1. 4H-SiC (P63mc), P on Si's site next to vanadium (V, which isn't a vacancy) on Si's site, 4H polytype, charge +1, spin 1/2, on the quasi-cubic site of Si and the quasi-cubic site of Si, about C1 symmetry, nucleus: Si with 4 C at 1.87 to 1.89 Å, 3.1 Å from the atom with the most spin: PBEsol on HSE06 geometries (remark: the isotropic part lacks core polarization) ²⁹Si a_iso -34.8 MHz, ²⁹Si anisotropic HFCC A_aniso (A∥ = A_iso + 2A_aniso) -2.27 MHz